Simulation summary

compound; space group; system; method; result
CaLaInO4; I4mm; -; HSE06@PBE; computed min. direct gap 5.117 eV
tetragonal gamma-lithium aluminate; -; -; PBEsol; ε_s 6
Mg₄Ta₂S₉; P-3c1, trigonal; -; TPSS; CBM effective mass 0.54 m_e
WMoS₄; Pm, monoclinic; -; PBE+D3(BJ); "smallest first-neighbour distance of sulfur 2.399 angstrom; first-shell S bond distance (max.) 2.407 angstrom"
YLuAl₂O₆; P2₁/c, monoclinic; -; SevenNet-l3i5 (machine-learned potential); "Hill shear modulus 61.65 GPa; E_VRH 160.2 GPa; Poisson's ratio (Hill) 0.299; v_L (polycrystal) 6.182 km s⁻¹; aggregate shear-wave velocity V_S 3.308 km s⁻¹; Θ_D (elastic) 477.9 K"
Li₇TiO₆; R3, rhombohedral; -; SevenNet-0 (machine-learned potential); incompressibility 76 GPa
Ba₂Ag₂PBi; P-6m2, hexagonal; +0.75% biaxial strain in the (11-20) plane; PBEsol; computed VBM–CBM gap 0.0 eV
V₂Mo₂O₁₁; R-3m, rhombohedral; -1.5% uniaxial strain along [0001]; r²SCAN+D3(BJ)-ATM; computed min. direct gap 0.941 eV